DFT results

aqueous [Ti(C10H12N2O8)(H2O)], distorted pentagonal bipyramidal, singlet, ligand bound by 2 amine N and 4 carboxyl O; ligand, in any protonation state: ethylenediaminetetraacetate by B3LYP-D4/C-PCM with no outer waters -> minimum Ti–O_carboxyl bond distance 1.914 Å, longest bond distance between Ti and a carboxyl O of the ligand 1.999 Å, Ti–N(amine) distance 2.333 Å, titanium–water bond length 2.113 Å
[Ti(C2H4NO2)2(OH)2] species in an aqueous medium, distorted octahedral, singlet, ligand bound by 2 amine N and 2 carboxyl O; ligand, in any protonation state: glycinate by B3LYP-D4/C-PCM with no outer waters -> minimum Ti–O_carboxyl bond distance 1.962 Å, longest bond distance between Ti and a carboxyl O of the ligand 2.005 Å, shortest bond length from Ti to the ligand's amine N 2.198 Å, longest bond length from Ti to the ligand's amine N 2.302 Å, min. bond length (Ti-OH) 1.811 Å, greatest titanium–oxygen distance to coordinated OH⁻ 1.837 Å
[TiO(C3H2O4)(OH)2]²⁻ in aqueous solution, distorted square pyramidal, singlet, ligand bound by 2 carboxyl O; ligand, in any protonation state: malonate by B3LYP-D4/C-PCM with no outer waters -> minimum Ti–O_carboxyl bond distance 2.058 Å, longest bond distance between Ti and a carboxyl O of the ligand 2.091 Å, Ti–oxo bond length 1.673 Å, min. bond length (Ti-OH) 1.914 Å, greatest titanium–oxygen distance to coordinated OH⁻ 1.933 Å